Computed values

crystal & space group & system & theory & remark & result \\
\hline
reaction Ru(cymene)(tmm)(g) → Ru(s) + 9 C(s) + 5 CH4(g) & - & cymene: p-cymene, tmm: trimethylenemethane & rev-vdW-DF2 & this method missed its lab check, putting depositions too far uphill & electronic reaction energy ΔEr -5.51 eV; ΔG_rxn (200 °C, each gas at 1 bar) -8.14 eV; ΔG_rxn (300 °C, each gas at 1 bar) -8.62 eV; ΔG_rxn (400 °C, each gas at 1 bar) -9.08 eV \\
gaseous CH2CHO & - & name: vinoxy radical & CCSD(T)//ωB97X-D3(BJ) & - & electron affinity E(optimized neutral) − E(optimized anion) 1.80 eV \\
Ba3Li4Sn8 & C2/m & r2SCAN structure, axes b < c < a & LAK + Boltzmann transport with a constant mean free path & the same calculation in r2SCAN missed its lab check; so anisotropic that a polycrystal's value can lie far from the mean & apparent charge-carrier density from the modulus of the mean Hall constant at 295 K 0.159 ×10²² cm⁻³; Hall mobility μH at 295 K per nanometer of mean free path 4.57 cm²/(V s) \\
underdense amorphous InGaZnO4 of density 4.75 g/cm³ & - & O atom (neighbours Ga at 1.85 Å (which has 4 O), In at 2.20 Å (4 O), In at 2.22 Å (5 O), In at 2.32 Å (4 O); 2.76 Å from the defect) at an O vacancy holding one H (charge 0; as H on metal; the missing O was bonded to 1 In, 1 Ga and 1 Zn; nearest metals In at 1.7 Å, Zn at 2.2 Å, Zn at 3.2 Å, In at 3.4 Å and Ga at 3.4 Å) & HSE06 on r2SCAN geometries & a learned potential made the glass; this form is never the stable one in HSE06 & s-orbital spin population in the atom's PAW sphere 0.006 electrons; p-orbital spin population in the atom's PAW sphere 0.042 electrons \\
C in place of one Si atom 5.1 Å below the Si-terminated C49-TiSi2(021) surface & - & axes a < c < b & RPBE on rescaled rev-vdW-DF2 geometries & the same calculation in rev-vdW-DF2 missed its lab check on pure metals; the real surface would probably be partly covered by its own adatoms & substitution energy E_subst with CH4 gas minus 2 H2 as the C source and solid Si as the Si sink 4.47 eV \\
aqueous cleavage of the Si-N bond of Si(OPO(OH)2)(OH)2-NHSiH3 (a cluster model of nitride in phosphoric acid) by water (helped by H3PO4) & - & 3 further explicit waters, etchant at 1 mol/L, associative path & ωB97M-V/SMD//B3LYP-D4 & this method missed its lab check & free energy of the pre-reaction complex with respect to the isolated reactants at 25 °C 0.6 kJ/mol; G(TS1) − G(separated reactants) for Si–O formation at 25 °C 16.8 kJ/mol; free energy of intermediate 1 (adduct) at 25 °C with respect to the separated reactants -2.4 kJ/mol; Gibbs free energy of the second intermediate (adduct) relative to the separated reactants at 25 °C -4.2 kJ/mol; free energy at 25 °C of the third activated complex (cleavage of the Si-N bond) with the separated reactants taken as zero 3.5 kJ/mol; ΔG of the product complex vs. separated reactants (25 °C) -65.2 kJ/mol \\
polar orthorhombic zirconium dioxide & - & N_O, on the 4a site with 3 Zr + 1 O neighbours at a mean 2.23 Å & HSE & a charge may not be stable; the host's gap may be too narrow; not checked against measurements & E(3+/2+) - E_VBM 1.76 eV; E_CBM - E(3+/2+) 3.77 eV; E(2+/1+) - E_VBM 1.81 eV; E_CBM - E(2+/1+) 3.72 eV; E(1+/0) - E_VBM 2.02 eV; E_CBM - E(1+/0) 3.50 eV \\
Rh(211) bearing a Cp adlayer & - & 1.07 nm² cell & r2SCAN+rVV10//rev-vdW-DF2 & not checked against measurements; a forced packing, past saturation; the slab's lower magnetic state isn't used & mean formation energy per adsorbate at 4.7 per nm², against CH4(g) and H2(g) 5.50 eV \\
hcp cobalt & - & He_i migration, path: the lowest for long-range travel & GGA-PBEsol & - & Em 0.19 eV \\
(101) surface of α-cristobalite SiO2 with 4.9 Q³ silanols/nm² & - & band of the O-H stretch of OH bonded to Si (2 modes per cell) at the reacting site before the step O-H* + Si(nPr)Cl3 → O-SiCl3* + C3H8, 1.6 nm² cell & rev-vdW-DF2 & - & mean bond distance of the stretching bonds 0.976 Å \\
Pd (palladium) & Fm-3m & extrinsic SF on (111) & LDA on r2SCAN geometries & not checked against measurements & planar fault energy 177 mJ/m² \\
GaF3(01-12) at its sixfold site & - & reaction GaCl2* + F* + SiCl4(g) → GaCl3* + SiFCl3(g) at a top Ga atom (originally bonded to 6 F), 2.01 nm² cell & RPBE//r2SCAN+rVV10 & not checked against measurements; a state may be metastable & energy of reaction for ligand uptake 0.20 eV \\
AlMo3 & Pm-3n & fluorine trapped by the molybdenum vacancy, F next to 1 Al and 2 Mo & r²SCAN & not checked against measurements & Eb of interstitial F to the vacancy (no ZPE, Eb > 0 for attraction) 3.13 eV; vacancy trapping energy of interstitial fluorine with zero-point correction (positive when trapping is favorable) 3.17 eV \\
aqueous conversion of [Fe(H2O)6]²⁺ (octahedral, quintet) to [Fe(H2O)5]²⁺ (trigonal bipyramidal, quintet) & - & balanced by liquid water & ωB97M-V/SMD//B3LYP-D4 with no outer waters & not checked against measurements & ΔG°(25 °C) 20.1 kJ/mol \\
an isolated pair of neutral Be and Tl atoms & - & lowest electronic state found, relative to the separate atoms & scalar-relativistic Hartree-Fock & not checked against measurements; lacks spin-orbit coupling, which matters here & interaction energy at a separation of 2.2 Å 0.445 eV; interaction energy at a separation of 2.4 Å 0.125 eV \\
BaPd & Cmcm & r2SCAN structure, axes a < c < b & HSE & this method found a gap on its coarse mesh, which may be false & ρλ along the a axis at constant λ 157 ×10⁻¹⁶ Ω m²; ρ₀λ product along b (constant mean free path approximation) 132 ×10⁻¹⁶ Ω m²; (ρ₀λ)_c, constant mean free path 63.6 ×10⁻¹⁶ Ω m²; ratio λ/⟨σ⟩ of mean free path to direction-averaged conductivity (constant λ) 101 ×10⁻¹⁶ Ω m² \\
LiS2Sn & R-3m & r2SCAN structure & LAK & the lattice has imaginary phonons at 295 K in one or more functionals & ⟨vF⟩ 4.97 ×10⁵ m/s \\
wurtzite GaN containing 8.33 at.% lutetium relative to total cations & - & (0001) film at -1% biaxial strain, one quasi-random Ga44Lu4N48 cell & r²SCAN & not checked against measurements & open-circuit longitudinal sound velocity along the c axis 7.43 km s⁻¹ \\
a-Si:H with 10 at.% H (H12Si108 model) & - & reaction Si-Si + HF → Si-F + H-Si of one molecule with one Si-Si bond, at one 2.45 Å bond picked for a low transition state, with the attacked Si bonded to 4 Si, and the leaving Si to 4 Si at angles of 102°, 114° and 118° to the bond & r2SCAN+rVV10 & barely checked against measurements; a learned potential made the glass; other bonds change too; some cells of the glass have a lower form; probably about 0.2 eV too low, to judge by coupled cluster on molecules; the highest of 4 saddles; a higher saddle may lie on the way & energy of the transition state with respect to the separated reactants (free molecule and glass) 0.58 eV \\
Mo (110), bare & - & reaction Mo(cht)(CO)3 → Mo(cht)(CO)2* + CO* (Mo(cht)(CO)3 = tricarbonyl(cycloheptatriene)molybdenum) at a full inhibitor layer of butanethiol (bound by BuSH → C4H9S* + ½ H2; 5.9 per nm²), less one molecule per cell,, 1.54 nm² cell & r2SCAN+rVV10 & not checked against measurements; a higher saddle may lie on the way; from a constrained structure, not a true saddle; other bonds change too; the inhibitors move aside, over an unknown barrier; the top may be a constrained point on the way into the layer & transition-state energy referenced to the reactants at infinite separation 1.52 eV; ΔETS, inhibited minus uninhibited surface, each at its best site 7.12 eV \\
bare (111)-oriented copper surface & - & C atom (in C4H13AlN; bonded to 2 H, N and C) of reacted AlH3(NEtMe2) (split into C4H13AlN (on Cu) and H (on Cu)), coverage 1.14 per nm² & PBEsol ΔSCF on r2SCAN+rVV10 geometries & its lab check passed, but had no case like this; other products may be lower; the hole is probably overscreened in this small cell & BE(C 1s) relative to the Fermi edge with single-line experimental calibration 286.30 eV \\
GaP (gallium(III) phosphide) & - & B_P & r²SCAN & this charge state isn't settled & closest boron–gallium distance, charge state 0 2.07 Å; off-center displacement of B (charge state 0) 0.04 Å \\
free pair of neutral neon and titanium atoms & - & lowest electronic state found, spin-unrestricted & scalar-relativistic PBE0 & unlike r2SCAN's & Nα − Nβ at R = 1.8 Å 2; Nα − Nβ at R = 2 Å 2; Nα − Nβ at R = 2.8 Å 2 \\
a single Ru adatom on one layer of pseudomorphic Co on Ru(0001) & - & - & GGA-PBEsol & the adatom is metastable, as it's lower once it enters or rearranges the surface; it's partly embedded in the top layer; functionals disagree on its spin; the added element's arrangement is assumed & nearest-neighbor Co distance at the lowest-energy site 2.21 Å; zad − z_top(clean) at the lowest-energy site 0.78 Å; Bader charge at the preferred adsorption site -0.14 e; abs(ms) of the adatom from Hirshfeld partitioning, lowest-energy adsorption site 0.48 μB \\